| formula | method | zero-point energy change on adsorption [eV] | net Bader charge on the adsorbate [e] | work function change on adsorption (one adsorbate per 1.12 nm²) [eV] | highest harmonic wavenumber of the adsorbate [cm-1] |
|---|---|---|---|---|---|
| Mo(110) with adsorbed CH3CH2CH2CH3 | rev-vdW-DF2 | -0.05 | -0.09 | -0.59 | 3007 |